First-principles data

HSE06@PBE gives InPO3 (R3m) (+1.5% uniaxial strain along [11-20]) a theoretical VBM–CBM gap of 1.89 eV.
DFT-LDA gives SnPb2CGe2 (P3m1) a theoretical VBM–CBM gap of 0.00 eV.
r2SCAN meta-GGA gives RbFe2Bi2 (I4/mmm) (spin-unpolarized) a theoretical VBM–CBM gap of 0.00 eV.
B3LYP predicts that LuScSi2O7 (C2) (+0.8% biaxial strain in the (010) plane) has a theoretical VBM–CBM gap of 6.99 eV.